Calculated properties

Q: What does PBEsol give for orthorhombic calcium fluoride?
A: The CBM effective mass is 0.54 m_0.

Task: estimate the AM05 result for PZT 50/50 (Pb2ZrTiO6) (P4mm).
Answer: CBM effective mass 0.84 m_0

Task: estimate the r2SCAN result for Sc4InN5 (R-3m) (+1.5% uniaxial strain along [11-20], other dimensions held) (remark: doubtful).
Answer: CBM effective mass 0.42 m_0

Task: estimate the PBEsol result for Y2Al3BN6 (Cm).
Answer: CBM effective mass 0.49 m_0

Q: What does LDA give for HfTi3O8 (P2/m) (-1.5% biaxial strain in the (100) plane, other dimensions held) (remark: doubtful)?
A: The CBM effective mass is 0.88 m_0.

Task: estimate the PBEsol result for barium strontium zirconium oxide (BaSr2Zr3O9) (P-3m1) (on the lattice of BaSr2Ti3O9).
Answer: CBM effective mass 0.42 m_0

Q: What does LDA give for ordered Ga0.75Al0.25P (P3m1) (-1% uniaxial strain along [0001]) (remark: doubtful)?
A: The CBM effective mass is 0.17 m_0.

Q: What does PW91 give for a 2D sheet of ordered GaSe0.5S0.5 (+2% uniaxial strain along a shortest lattice vector, other dimensions held)?
A: The CBM effective mass is 0.18 m_0.

Task: estimate the PBEsol result for lead iron hafnium oxide (PbFe2HfO6) (R3) (remark: doubtful).
Answer: CBM effective mass 7.04 m_0

Task: estimate the PBE+D3(BJ) result for arsenic pentachloride (AsCl5) (P21/c).
Answer: CBM effective mass 1.13 m_0

Q: What does PBEsol give for copper indium aluminum oxide (Cu3In2AlO6) (C2/m)?
A: The CBM effective mass is 0.52 m_0.

Task: estimate the PBE result for ordered GeS0.25Se0.75 (Cc).
Answer: CBM effective mass 0.24 m_0